Calculated properties

Q: What does RPBE//rev-vdW-DF2 give for Si-terminated NbSi2(10-12) with an adlayer of Nb atoms (periodic surface cell of 1.53 square nanometres) (remark: not checked against measurements; the surface itself rearranges; lies above a mixture of thinner and denser layers in rev-vdW-DF2; may be far too high, as forms that rebuild the surface were set aside)?
A: The mean formation energy per adsorbate (3.9 per nm², against Nb(s)) is 0.13 eV, the mean formation energy per adsorbate (9.1 per nm², against Nb(s)) is 0.24 eV, the mean formation energy per adsorbate (10.4 per nm², against Nb(s)) is 0.27 eV and the mean formation energy per adsorbate (14.3 per nm², against Nb(s)) is 0.26 eV.

Q: What does HSE06 give for an interstitial Sc atom (Sc_i) in diamond cubic Si (Fd-3m, No. 227) (minimum-energy configuration at every charge state)?
A: The transition level above the valence band top at a hydrostatic volume change of -1.5% (+3/+2) is 0.093 eV, the transition level above the valence band top at a hydrostatic volume change of +1.5% (+3/+2) is 0.127 eV, the transition level above the valence band top at -1% strain under uniaxial stress along [110] in the most favourable orientation (+3/+2) is 0.025 eV and the transition level above the valence band top at +1% strain under uniaxial stress along [110] in the most favourable orientation (+3/+2) is 0.073 eV.

Q: What does r²SCAN+rVV10 give for initially clean Mo(100) after adsorption of 20.2 F atoms per nm² (in-plane supercell area: 0.79 nm2) (remark: a rebuilt layer, which a real surface needn't reach; r2SCAN+rVV10's magnetism here may be an artefact)?
A: The mean Bader charge before the modification (surface Mo bonded to 1 F of the added atoms) is 0.05 e, the mean Bader charge after the modification (surface Mo bonded to 1 F of the added atoms) is 0.19 e, the mean length of the intact back bonds to Mo before the modification (surface Mo bonded to 1 F of the added atoms) is 2.700 Å and the mean length of the intact back bonds to Mo after the modification (surface Mo bonded to 1 F of the added atoms) is 2.755 Å.

Q: What does optB88-vdW//r²SCAN+rVV10 give for the reaction [C2H3O2]* + HfCl4 → Cl* + [C2H3O2]HfCl3* at a full inhibitor layer of acetic acid (bound by AcOH + OH* → C2H3O2* + H2O; 4.1 per nm²), less one molecule per cell, on OH-terminated amorphous TiO2 (4.1 OH nm⁻²) (1.46 nm² periodic slab model) (remark: not checked against measurements; one patch of a glass that a learned potential made)?
A: The transition-state energy (relative to the separated reactants) is -0.36 eV, the activation barrier (from the adsorbed state) is 0.82 eV and the reaction energy (from the separated reactants to the adsorbed products) is -1.46 eV.